First-principles data

According to WC, the (110) surface of GaTaO4 in C2/m (10.8 Å film) has a calculated smallest direct gap of 3.800 eV. At the HISS+SOC level, monoclinic PbGeI$_{4}$ in C2/m shows a calculated band gap of 2.43 eV. At the HISS level, a (100) film of Pd5Au7 (about 13 Å thick ({10-12} on the underlying hexagonal axes), with Cd for the outermost Au) shows a work function of 4.75 eV. According to HSE06, Hg2Zn2STe3 in Cm has a calculated widest gap near the Fermi level of 0.660 eV and a calculated gap between filled and empty levels of 0.660 eV.